Simulation summary

r²SCAN run on AlB6N7 (No. 5), Ga_B center (site 3 of 3), substituted fraction x = 1/24 finished: energy of substitution = 3.18 eV
PBEsol run on Ca2InBi5 (No. 139), In_Bi⁰ center (next to 8 Bi and 4 Ca), calculated in a cell of 32 atoms finished: density of states within about 0.4 eV of the Fermi energy = 0.489 states/eV per atom
HSE06 run on SrY2Sn9 (No. 123), V_Sn⁰ center (site 3 of 4), calculated in a cell of 24 atoms finished: density of states within about 0.4 eV of the Fermi energy = 0.437 states/eV per atom
HSE12s run on FePt2Ni8, (100) film, with a thickness of about 12 Å, orientation given in the ordered crystal's own axes finished: net magnetization = 1.11 Bohr magnetons per atom
mBEEF run on HfTiCr6C4N4 (No. 2) (remark: doubtful: it includes the strain energy of another functional's geometry) finished: ΔE_mix vs. C2/m HfCr3C2N2 and C2/m TiCr3C2N2 = 5.368 meV atom⁻¹
HSE06 run on Cs2Sr2PAs (No. 99), Si_As center, with 25% silicon finished: theoretical largest Eg near the Fermi energy = 0.832 eV, theoretical HOMO-LUMO gap = 0.832 eV, net magnetic moment of the simulation cell (spin only) = 1 μB
r²SCAN run on KRhS2 (No. 12) finished: c44 = 33.97 GPa, Poisson's ratio from the Hill-averaged bulk and shear moduli = 0.269, longitudinal sound velocity vl (polycrystalline) = 5.439 km s⁻¹, transverse elastic wave velocity in the polycrystal = 3.059 km s⁻¹, Debye temperature from elastic constants = 371.9 K
MS-PBEl run on Ta2Au (100) (No. 69), 9.1 Å thin film finished: workfunction = 3.95 eV
MACE-MPA-0 (machine-learned potential) run on Ag3Cu2 (P4/nmm), (101) surface, 8.4 Å film finished: E_surf = 0.99 J/m²
HSE06 run on Sr8Ca (I4/mmm), (001) surface, 11.8 Å film finished: workfunction = 2.62 eV
BEEF-vdW run on Cu2Ge (No. 129), V_Cu⁰ center (12-fold site), calculated in a cell of 24 atoms finished: density of states within about 0.4 eV of the Fermi energy = 0.340 states/eV per atom
PBEsol run on InAlBP3 (Imm2), (010) surface, 9.2 Å film finished: E_surf = 0.77 J/m²